According to vdW-DF-cx, the (010) surface of Ti6O in Cmmm (8.1 Å film) (remark: doubtful: it includes the strain energy of another functional's geometry) has an E_surf of 3.03 J m-2.
According to HSE06, a (110) slab of BRu₃ in Cmcm (10.6 Å film) (remark: doubtful: it includes the strain energy of another functional's geometry) has an E_surf of 3.69 J m-2.
At the GGA-PBEsol level, a (010) slab of MoNb₅ in Cmmm (13.7 Å film) shows an E_surf of 2.38 J m-2.
At the HSE03 level, a (110) slab of AlRh₂Ta in P4/mmm (8.1 Å film) (remark: doubtful: it includes the strain energy of another functional's geometry) shows an E_surf of 2.57 J m-2.
According to HSEsol+SOC, a (010) slab of AgBi₂FO₃ in P2₁/m (5.3 Å film) (remark: doubtful: it includes the strain energy of another functional's geometry) has an E_surf of 0.40 J m-2.
According to HSE06, a (110) slab of HfMgNiZn in F4̄3m (8.9 Å film) (remark: doubtful: it includes the strain energy of another functional's geometry) has an E_surf of 1.53 J m-2.
At the r²SCAN level, a (101̄0) slab of Fe₃RuTa₂ in P6₃/mmc (12.4 Å film) shows an E_surf of 2.68 J m-2.
At the EAM (force field) level, a (110) slab of Fe₄Pt in I4/m (4.6 Å film) shows an E_surf of 2.21 J m-2.